* CdAs₂ [I4₁22, No. 98], under uniaxial strain of -0.8% in the [001] direction: TASK theoretical band gap 1.0 eV; vs experiment: unstrained CdAs2 (I4122): band gap = 1.0 eV (298 K)
* ScIn₂N₃ [P3m1, No. 156], +1% biaxial strain parallel to (0001): HSE06 theoretical band gap 1.6 eV
* AlB₂N₃ [I4̄m2, No. 119], +0.75% biaxial strain parallel to (110): TASK theoretical band gap 4.3 eV
* Ca₃In₃S₃ICl₂ [Cm, No. 8]: rVV10 theoretical band gap 2.0 eV
* SrPtNi [Imma, No. 74]: PBEsol+DMFT theoretical band gap 0.0 eV
* SrPb₅Te₆ [C2/m, No. 12], cell parameters taken from SrCa₅Te₆: HSE06 theoretical band gap 1.4 eV
* Cu3AuN [Pm-3m]: HSE06 theoretical band gap 0.0 eV
* Ga₂BP₃ [P3m1, No. 156], -0.75% biaxial strain parallel to (0001): TPSSh theoretical band gap 1.4 eV